SevenNet-l3i5 (machine-learned potential) run on AgPdSb4 [P4/mmm, no. 123] finished: atomic volume = 25.6 A^3/atom